First-principles data

We ran r2SCAN+rVV10 on a surface O atom (bonded to 2 Hf, and to Zr of the adsorbate; 0.2 Å below the adsorbate-free surface's top heavy atom) beside intact adsorbed ZrCl4 on HfO2(001) (monoclinic, fluorinated, bridging F: 7.6 nm⁻²) (θ = 0.95 nm⁻²) (remark: one of several forms of this termination; the surface is metastable, as it has a lower form) and found that its bond length O-Hf is 2.05 Å and its bond length O-Zr (to the adsorbate) is 2.08 Å.